interstitial O<sub>2</sub> in a-InGaZnO<sub>4</sub> (cooling rate 3 K/ps) (site beside a cavity, triplet O<sub>2</sub> when q = 0, no metal–O bond at either end) was studied in DD-PBE0 (remark: a learned potential made the glass; not checked against measurements, and a related check on crystals missed; one site in one model), where its (0/2-) transition level below the conduction band equals 0.97 eV, its (0/-) acceptor level below the conduction band equals 0.79 eV and its (-/2-) double acceptor level below the conduction band equals 1.15 eV.